Calculated properties

r2SCAN predicts that the calcium yttrium nickel silicide CaYNi4Si4 in P4/mmm has a calculated density of 5.29 g/cc, an E_hull (compound itself excluded from the hull) of 2 meV per atom, an atomisation energy per atom of 5.11 eV atom⁻¹ and an electronic DOS g(EF) of 0.53 per eV per atom. r2SCAN, averaged at 300 K, over all directions gives layered α-LiAlO2 an average hole effective mass of 1.90 m_0. r2SCAN+rVV10 predicts that CsRb5Mg5Br2Cl14 in I4mm (no spin) has a calculated energy band gap of 4.5 eV. r2SCAN predicts that the zirconium telluride Zr25Te48 in P3 has an E_f of -1.0 eV atom⁻¹. r2SCAN+rVV10 gives NaGaTe2 in Fdd2 an E_f of -0.7 eV atom⁻¹. HSE06 gives the lithium magnesium titanium oxide Li2MgTi3O8 in P213 a calculated energy band gap of 5.1 eV. r2SCAN+U predicts that Na2Mn3O7 in P-1 (remark: the magnetic order is undecided) has a net spin moment of 0.8 μB/atom. r2SCAN+rVV10 gives Rb2AgVTe2Se2 in Fdd2 an E_f of -0.8 eV atom⁻¹.